{"compound": "BaSr2Co3O6", "space_group": "C2", "method": "HSE06", "mean bond length between the Co site and its 4 nearest neighbours [Å]": 1.974}
{"compound": "TiPtPb", "space_group": "F-43m", "system": "on the lattice of HfPtPb", "method": "PET-OMAD-S (machine-learned potential)", "bulk modulus B0 [GPa]": 95}
{"compound": "MoRh3Co2", "space_group": "P-6m2", "method": "PBEsol+SOC", "magnetic moment [μB per atom]": 0.7}
{"compound": "Zn3SnPb2As3Sb3", "space_group": "Cm", "method": "PBEsol", "cell volume per atom [A^3/atom]": 28}
{"compound": "AuRhO2", "space_group": "R-3m", "method": "BLYP", "cell volume per atom [A^3/atom]": 14}
{"compound": "tetragonal SrCuO2", "method": "PBEsol", "cell volume per atom [A^3/atom]": 13}
{"compound": "ordered Hf0.8Zr0.2S0.2Se1.8", "space_group": "P3m1", "method": "rVV10", "E_f [eV atom⁻¹]": -1.3}
{"compound": "C5H8Te3", "space_group": "C2/c", "method": "rVV10", "calculated Eg^dir [eV]": 0.820}
{"compound": "wurtzite gallium phosphide", "space_group": "P63mc", "method": "PBEsol", "electron band mass [m_0]": 0.18, "measured": "GaP (F-43m): electron mass = 0.25 m_e (n-type, cyclotron mass, B along [100], pulsed-field cyclotron resonance)"}
{"compound": "SrSnN2O8", "space_group": "C2/m", "method": "HSE06", "E_f [eV atom⁻¹]": -0.8}
{"compound": "In4BNAs4", "space_group": "R3m", "method": "PET-OMat-S (machine-learned potential)", "cell volume per atom [A^3/atom]": 23}
{"compound": "ScAgTeSe", "space_group": "P2/m", "method": "PET-MAD-S 1.6 (machine-learned potential)", "remark": "without LO-TO splitting", "highest-frequency Γ mode without LO–TO splitting [cm⁻¹]": 246}